Compound  Symmetry  Theory  Volume [Å³ per atom]
Ni3Se4Te2  C2/m, monoclinic  MACE-MPA-0 (machine-learned potential)  20
TaPtNiCu  I-4m2  GGA-PBEsol  13
Co3Ni  Pmmn, orthorhombic  MACE-MPA-0 (machine-learned potential)  11
As2CuGa3Te2  P-4m2, tetragonal  GGA-PBEsol  25
CuPdSr2  Cm, monoclinic  PET-MAD-S 1.6 (machine-learned potential)  32
AgAuMgY  I4/mmm, tetragonal  HSE12s  21
Al8Co2PtRh4Ru  P2/m, monoclinic  GGA-PBEsol  13
Hf2TeSe7  Pm  HSE  25
Ba3GaGe6Pd3Si2  Fmm2, orthorhombic  GGA-PBEsol  21
Au5Rh3Ti  Imm2, orthorhombic  GGA-PBEsol  16
Al2BiP  I-42d, tetragonal  MS-PBEl  26
Cu3MnSc4  Pmmm, orthorhombic  GGA-PBEsol  16